Q: What does RPBE//rev-vdW-DF2 give for the reaction SiH2I2* → SiH2I* + I* on Si-terminated tetragonal MoSi2(112) precovered with 3.6 (Cp) per nm² (1.65 nm² cell) (remark: not checked against measurements; the layer rearranges into a higher form than its reference, and a lower one may exist; the search may have missed a lower arrangement of the layer)?
A: The ΔE_rxn (species adsorbed separately) is 1.18 eV.

Task: estimate the rev-vdW-DF2 result for loss of one I atom from adsorbed AlCl2I to the surface, forming AlCl2* and I*, on Al-terminated Ni2Al3(10-11) (remark: this method puts whole depositions too far uphill).
Answer: ΔE_rxn (species adsorbed separately) -0.02 eV

Q: What does RPBE//rev-vdW-DF2 give for the dissociation of adsorbed CH3OH into adsorbed CH3O and H on CH2CHCH2-precovered Rh(211) (2.8 CH2CHCH2 per nm²) (surface cell area 1.07 nm²) (remark: not checked against measurements)?
A: The ΔE_rxn (species adsorbed separately) is -0.05 eV.

Q: What does ωB97M-V//r2SCAN+rVV10 give for the ligand transfer F* + Ga(CH3)3 → CH3* + GaF(CH3)2, which hands CH3 to a top Mg atom (originally bonded to 5 F) on MgF2(110) (1.58 nm² cell) (remark: not checked against measurements; the ligand ends on another atom)?
A: The E_rxn, isolated reactants to isolated products is 1.65 eV.

Q: What does optB88-vdW//rev-vdW-DF2 give for dissociation of adsorbed CO2 into CO* and O* on Al-terminated ZrAl3(110) (D0₂₃ structure) (remark: not checked against measurements)?
A: The ΔE_rxn (species adsorbed separately) is -1.25 eV.

Q: What does r2SCAN+rVV10//rev-vdW-DF2 give for the reaction Si3H8* → SiH3SiH2SiH2* + H* on Si-terminated NbSi2(10-12) precovered with 7.8 CH3O per nm² (surface cell area 1.53 nm²) (remark: not checked against measurements; the surface itself rearranges; an adsorbed state may be short-lived; it may split as it lands; the layer rearranges into a higher form than its reference, and a lower one may exist)?
A: The ΔE_rxn (species adsorbed separately) is 0.12 eV.

Q: What does r2SCAN+rVV10//rev-vdW-DF2 give for SiHCl3(ads) → SiCl3(ads) + H(ads) over Si-precovered (14.4 per nm²) Ru/Si-terminated RuSi(110) of the CsCl type (surface cell area 0.97 nm²) (remark: not checked against measurements; the surface itself rearranges)?
A: The ΔE_rxn (species adsorbed separately) is -0.41 eV.

Q: What does rev-vdW-DF2 on r2SCAN+rVV10 geometries give for the reaction La-O + H2O → La-OH + H-O of one molecule with one La-O bond in glassy La2Hf2O7 (lowest of all such bonds tested) (remark: the same calculation in r2SCAN+rVV10 missed its lab check on reaction energies; a learned potential made the glass; the search is unsure in glasses with a metal; the attacked bond doesn't fully break; the energy may include a settling of the glass)?
A: The energy of reaction from the separated gas molecule and glass, negative when energetically favored is -1.55 eV.

Q: What does rev-vdW-DF2 give for SiH3Cl* → SiH2Cl* + H* on Co/Si-terminated CoSi(100) with 1.9 (Cp) per nm² already adsorbed (surface cell area 1.56 nm²) (remark: not checked against measurements; it may split as it lands)?
A: The ΔE_rxn (species adsorbed separately) is -0.11 eV.

Q: What does RPBE//rev-vdW-DF2 give for the dissociation step *RuO(OH) → *RuO + *OH on the (110) facet of RuAl terminated by both Al and Ru (remark: this method puts whole depositions too far uphill)?
A: The ΔE_rxn (species adsorbed separately) is 0.03 eV.

Task: estimate the r2SCAN+rVV10 result for the reaction Si-O + HCl → Si-Cl + H-O of one molecule with one Si-O bond in amorphous SiOₓ with x = 1.75 (modelled as Si40O70) (at one 1.63 Å bond picked as typical, with the attacked Si bonded to 4 O, and the leaving O to 2 Si at an angle of 137° to the bond) (remark: this method missed its lab check on reaction energies; the glass is a bond-switching model).
Answer: energy of reaction from the separated gas molecule and glass, negative when energetically favored 0.88 eV

Q: What does RPBE//rev-vdW-DF2 give for the elementary step CH3C(CH)NH2* + * → CH3C(C)NH2* + H* on Pt(111) (remark: not checked against measurements)?
A: The ΔE_rxn (species adsorbed separately) is -0.56 eV.

Task: estimate the RPBE//rev-vdW-DF2 result for the loss of one Cl atom from adsorbed TiCl3 to the Si/Ti-terminated Ti5Si3(0001) surface, leaving TiCl2* and Cl* (remark: this method puts whole depositions too far uphill; the program warned about an electronic state).
Answer: ΔE_rxn (species adsorbed separately) -0.45 eV

Q: What does rev-vdW-DF2 on r2SCAN+rVV10 geometries give for the reaction Si-O + H2 → Si-H + H-O of one molecule with one Si-O bond in amorphous SiO2 (densified) (attack on Si bonded to 4 O, cleaving one typical 1.62 Å bond to O that bridges 2 Si at 137°) (remark: the same calculation in r2SCAN+rVV10 missed its lab check on reaction energies; the glass is a bond-switching model)?
A: The energy of reaction from the separated gas molecule and glass, negative when energetically favored is 1.97 eV.

Task: estimate the ωB97M-V//r2SCAN+rVV10 result for the etch step (*AsH)(*Br)2GaBr → the surface without it + GaBr3(g) (GaBr3 leaving; once the site has reacted with 3 HBr) on clean In0.5Ga0.5As(110) surface (1.46 nm² surface cell) (remark: not checked against measurements; the alloy is an ordered stand-in).
Answer: net reaction energy after product desorption 1.67 eV

Q: What does optB88-vdW//rev-vdW-DF2 give for the elementary step H2O(ads) + I(ads) → HI(ads) + OH(ads) on θ-CuAl2(101) (Al/Cu termination) (remark: not checked against measurements)?
A: The ΔE_rxn (species adsorbed separately) is 0.71 eV.

Task: estimate the ωB97M-V//r2SCAN+rVV10 result for the ligand transfer F* + AlCl(CH3)2 → Cl* + AlF(CH3)2, which hands Cl to the added Zn atom (originally bonded to 5 F) on ZnF2(110) with a single ZnF2 unit added (1.65 nm² surface cell) (remark: not checked against measurements; the product has a lower form).
Answer: E_rxn, isolated reactants to isolated products -0.30 eV and product desorption energy 2.13 eV

Q: What does RPBE//rev-vdW-DF2 give for the reaction Si2H6* + I* → SiH3SiH2* + HI* on Si-terminated Mo3Si(110) precovered with 5.9 I per nm² (surface cell area 1.35 nm²) (remark: not checked against measurements; it may split as it lands)?
A: The ΔE_rxn (species adsorbed separately) is 0.26 eV.

Task: estimate the HSE06-D3(BJ)//r2SCAN+rVV10 result for the etch step (*Ge)2(*GeH)Ge• + SF4(g) → (*Ge)2(*GeH)GeF + SF3(g) (the dangling bond taking F from SF4) on Ge(100)-(2×1):H with one H per dimer atom (1.28 nm² surface cell) (remark: not checked against measurements; its electronic state is in doubt).
Answer: reaction energy from separated reactants to adsorbed products -0.94 eV

Task: estimate the r2SCAN+rVV10//rev-vdW-DF2 result for the SiBrI3* → SiI3* + Br* step on ZrSi2(021) with Si termination and axes c < a < b (remark: not checked against measurements; an adsorbed state has a lower form, perhaps behind a barrier).
Answer: ΔE_rxn (species adsorbed separately) -2.01 eV

Q: What does rev-vdW-DF2 give for CH3CH2I* → CH2CH2I* + H* on Mo(110) precovered with 10.7 O/nm² (surface cell area 1.12 nm²) (remark: not checked against measurements; the layer rearranges into a higher form than its reference, and a lower one may exist; the layer rearranges into a lower form than its reference; the layer has a lower arrangement that the search missed)?
A: The ΔE_rxn (species adsorbed separately) is 0.36 eV.

Q: What does RPBE//rev-vdW-DF2 give for the dissociation step *CH3NC(CH3)NCH → *CH3CNCH + *CH3N on the (110) facet of CoSi2 terminated by both Co and Si (remark: not checked against measurements)?
A: The ΔE_rxn (species adsorbed separately) is -0.31 eV.

Task: estimate the r2SCAN on r2SCAN+rVV10 geometries result for the reaction S-S + H2O → S-OH + H-S of one molecule with one S-S bond in amorphous GeS2 (at one 2.05 Å bond picked for a low product, with the attacked S bonded to 2 S, and the leaving S to 1 S and 1 Ge at an angle of 98° to the bond) (remark: the same calculation in r2SCAN+rVV10 missed its lab check on reaction energies; a learned potential made the glass).
Answer: energy of reaction from the separated gas molecule and glass, negative when energetically favored 0.74 eV

Q: What does rev-vdW-DF2//r2SCAN+rVV10 give for the reaction Cl* + H* → HCl(g) (recombinative desorption) at two neighbouring top atoms (Ge-Cl and Sn-H) on otherwise H-terminated Ge(111) (1.25 nm² surface cell) (remark: not checked against measurements)?
A: The energy of reaction to the separated products is 1.53 eV.

Task: estimate the RPBE//rev-vdW-DF2 result for the reaction AlH2(acac)* → AlH2* + acac* on Al/Cu-terminated η2-CuAl(001) (axes b < c < a) (acac: acetylacetonate) (remark: this method puts whole depositions too far uphill).
Answer: ΔE_rxn (species adsorbed separately) 0.42 eV

Task: estimate the r2SCAN+rVV10//rev-vdW-DF2 result for the reaction Hf(MeCp)(NH)* + H* → Hf(NH)* + MeCpH* on Hf/N-terminated HfN(100) (MeCpH: 1-methylcyclopentadiene) (remark: this method puts whole depositions too far uphill).
Answer: ΔE_rxn (species adsorbed separately) 1.82 eV

Q: What does rev-vdW-DF2 give for the reaction CH3CH2I* → C2H5* + I* on Ir(111) precovered with 7.8 CO per nm² (1.03 nm² cell) (remark: not checked against measurements; the layer rearranges into a higher form than its reference, and a lower one may exist)?
A: The ΔE_rxn (species adsorbed separately) is -0.71 eV.

Q: What does RPBE//rev-vdW-DF2 give for the formation of AlH2* and N(CH3)2* from AlH2(N(CH3)2)* on the NiAl(100) surface terminated by Al atoms (remark: this method puts whole depositions too far uphill)?
A: The ΔE_rxn (species adsorbed separately) is -0.10 eV.

Q: What does rev-vdW-DF2 give for the elementary step cyclo[C(CH(CH3)2)CHCHC(CH3)(O)CHCH]* + O* -> cyclo[C(C(CH3)2)CHCHC(CH3)(O)CHCH]* + OH* on the Ru(10-11) surface (remark: not checked against measurements)?
A: The ΔE_rxn (species adsorbed separately) is 0.14 eV.

Q: What does r2SCAN+rVV10 give for the reaction Te-O + H2O → Te-OH + H-O of one molecule with one Te-O bond in glassy TeO2 (averaged over 3 representative bonds) (remark: this method missed its lab check on reaction energies; a learned potential made the glass; many such bonds gave no path; at some sites the attacked bond doesn't fully break)?
A: The energy of reaction from the separated gas molecule and glass, negative when energetically favored is 0.15 eV.

Q: What does optB88-vdW//rev-vdW-DF2 give for the reaction HCl* → Cl* + H* on Si-terminated NiSi2(111) precovered with 5.2 Cl per nm² (surface cell area 1.15 nm²) (remark: not checked against measurements)?
A: The ΔE_rxn (species adsorbed separately) is -0.93 eV.

Task: estimate the RPBE//rev-vdW-DF2 result for the reaction Sc(MeCp)2* + H* → Sc(MeCp)* + MeCpH* on Sc/Si-terminated ScSi(010) (axes c < a < b) (MeCpH: 1-methylcyclopentadiene) (remark: this method puts whole depositions too far uphill).
Answer: ΔE_rxn (species adsorbed separately) 1.78 eV